Compound & Symmetry & Functional & Electron effective mass [m_0] \\
\hline
BaIn$_{2}$O$_{4}$ & I4/mmm, No. 139 & SCAN & 0.31 \\